{"compound": "tetragonal HfRh4Zn2Si", "space_group": "P4/mmm", "system": "germanium incorporated on the silicon sublattice (GeSi), 1-in-4 replacement", "method": "HSE06", "substitutional energy [eV]": 0.58}
{"compound": "MgZnGaAl2", "space_group": "I4mm", "system": "In substituting for Mg, 1 in 5", "method": "r2SCAN", "substitutional energy [eV]": 0.54}
{"compound": "rhombohedral WSi4C5", "space_group": "R3m", "system": "niobium incorporated on the tungsten sublattice (NbW), 1-in-4 replacement", "method": "mBEEF", "remark": "doubtful: it includes the strain energy of another functional's geometry", "substitutional energy [eV]": -1.16}
{"compound": "chalcopyrite copper indium ditelluride", "system": "lutetium incorporated on the indium sublattice (LuIn), 1-in-8 replacement", "method": "SevenNet-l3i5 (machine-learned potential)", "substitutional energy [eV]": -1.42}
{"compound": "orthorhombic zirconium monogermanide", "space_group": "Pnma", "system": "gallium incorporated on the germanium sublattice (GaGe), 1-in-16 replacement", "method": "r2SCAN+D3(BJ)", "remark": "doubtful: it includes the strain energy of another functional's geometry", "substitutional energy [eV]": 0.08}
{"compound": "trigonal K4Zr5O12", "space_group": "P-3m1", "system": "cesium incorporated on the potassium sublattice (CsK) (site 2 of 2), 1-in-8 replacement", "method": "r2SCAN", "substitutional energy [eV]": 0.73}
{"compound": "orthorhombic Ba3SnO", "space_group": "Imma", "system": "nitrogen incorporated on the oxygen sublattice (NO), 1-in-6 replacement", "method": "r2SCAN", "substitutional energy [eV]": 4.23}
{"compound": "monoclinic BaMgAg2In2", "space_group": "C2/m", "system": "strontium incorporated on the barium sublattice (SrBa), 1-in-4 replacement", "method": "LDA", "remark": "doubtful: it includes the strain energy of another functional's geometry", "substitutional energy [eV]": 0.07}
{"compound": "arsenopyrite-type iridium dinitride", "system": "sulfur incorporated on the nitrogen sublattice (SN) (site 1 of 2), 1-in-32 replacement", "method": "PET-OMat-S (machine-learned potential)", "substitutional energy [eV]": 0.50}
{"compound": "Sc7CoCl12", "space_group": "R-3", "system": "Zr substituting for Sc (next to 5 Cl and 1 Co), 1 in 14", "method": "PBEsol", "substitutional energy [eV]": 0.78}
{"compound": "hexagonal BaMnCO3F2", "space_group": "P63/m", "system": "strontium incorporated on the barium sublattice (SrBa), 1-in-6 replacement", "method": "PBEsol", "substitutional energy [eV]": 0.45}
{"compound": "stibnite diantimony trisulfide", "system": "zinc incorporated on the antimony sublattice (ZnSb) (5-fold site), 1-in-16 replacement", "method": "rVV10", "substitutional energy [eV]": 0.62}
{"compound": "fcc Ir", "space_group": "Fm-3m", "system": "Cr substituting for Ir, 1 in 27", "method": "r2SCAN", "substitutional energy [eV]": -0.84}
{"compound": "hexagonal LaPdSi", "space_group": "P63/mmc", "system": "aluminum incorporated on the silicon sublattice (AlSi), 1-in-8 replacement", "method": "HSE06", "substitutional energy [eV]": 0.69}
{"compound": "tetragonal Ti5Ta3N4", "space_group": "P4mm", "system": "chlorine incorporated on the nitrogen sublattice (ClN) (site 4 of 4), 1-in-16 replacement", "method": "r2SCAN", "substitutional energy [eV]": 4.73}
{"compound": "orthorhombic Cs2Zn3S4", "space_group": "Ibam", "system": "aluminum incorporated on the zinc sublattice (AlZn) (site 2 of 2), 1-in-12 replacement", "method": "PET-OMat-S+D3(BJ) (machine-learned potential)", "substitutional energy [eV]": -0.52}
{"compound": "monoclinic BeSnPAs", "space_group": "Cc", "system": "boron incorporated on the beryllium sublattice (BBe), 1-in-8 replacement", "method": "vdW-DF-cx", "remark": "doubtful: it includes the strain energy of another functional's geometry", "substitutional energy [eV]": 1.48}
{"compound": "hexagonal SrRh6GeAs3", "space_group": "P-6m2", "system": "phosphorus incorporated on the arsenic sublattice (PAs), 1-in-9 replacement", "method": "optB88-vdW", "remark": "doubtful: it includes the strain energy of another functional's geometry", "substitutional energy [eV]": -0.39}
{"compound": "spinel GeCu2O4", "space_group": "I41/amd", "system": "silicon incorporated on the germanium sublattice (SiGe), 1-in-4 replacement", "method": "HSE06", "substitutional energy [eV]": -3.29}
{"compound": "monoclinic SnGe11", "space_group": "Pm", "system": "phosphorus incorporated on the germanium sublattice (PGe) (site 1 of 11), 1-in-44 replacement", "method": "SevenNet-0 (machine-learned potential)", "substitutional energy [eV]": -0.02}
{"compound": "VPt2S6", "space_group": "P-3m1", "system": "Fe substituting for V, 1 in 4", "method": "MACE-MPA-0 (machine-learned potential)", "remark": "doubtful: it includes the strain energy of another functional's geometry", "substitutional energy [eV]": 1.63}
{"compound": "monoclinic Sr2ScZrO6", "space_group": "C2/m", "system": "fluorine incorporated on the oxygen sublattice (FO) (3-fold site), 1-in-18 replacement", "method": "HSE06", "substitutional energy [eV]": -4.50}
{"compound": "monoclinic InGa2AlP4", "space_group": "Pm", "system": "mercury incorporated on the indium sublattice (HgIn), 1-in-4 replacement", "method": "PBEsol", "substitutional energy [eV]": 1.31}
{"compound": "hexagonal La3HfBi5", "space_group": "P63/mcm", "system": "zirconium incorporated on the lanthanum sublattice (ZrLa), 1-in-12 replacement", "method": "HSE06", "substitutional energy [eV]": 2.49}